- gaseous MgCp(tBu)⁺, doublet, cation of: (tert-butyl)(cyclopentadienyl)magnesium: ωB97X-D3(BJ) distance from the Mg centre to the nearest ligand C atom 2.230 angstrom, maximum centre-to-ligand Mg–C distance 2.245 angstrom, C–Mg–Cp bond angle 176 degrees